First-principles data

Ta5Mo3 (space group P4/mmm) | r2SCAN+SOC (remark: doubtful: it includes the strain energy of another functional's geometry) | formation energy from the elements: -0.17 eV atom⁻¹
Ga2PtIrBa (space group P4/nmm) | DFT-LDA (remark: doubtful: it includes the strain energy of another functional's geometry) | formation energy from the elements: -0.66 eV atom⁻¹
CsRbAg6Te2S2 (space group Cm) | LAK (remark: doubtful: it includes the strain energy of another functional's geometry) | formation energy from the elements: -0.54 eV atom⁻¹
Cd3Zn2Te4Se (space group Cm) | GAM | formation energy from the elements: -0.38 eV atom⁻¹
Ga4Te2SeS (space group Pm) | r2SCAN+D3(BJ) | formation energy from the elements: -0.55 eV atom⁻¹
Ga2In3P4Sb (space group R3m) | DFT (PBEsol) | formation energy from the elements: -0.17 eV atom⁻¹
Zr5ScN6 (space group C2/m) | DFT (PBEsol) | formation energy from the elements: -1.98 eV atom⁻¹
Ti2Ga2O7 (space group P21/c) | r2SCAN+D3(BJ)-ATM | formation energy from the elements: -2.68 eV atom⁻¹